First-principles data

KZn2Sb2 (space group I4/mmm), (001) surface / r²SCAN / surface energy: 0.26 J/m²
zircon-type HfSiO₄(1 1 0) / r²SCAN / surface energy: 1.51 J/m²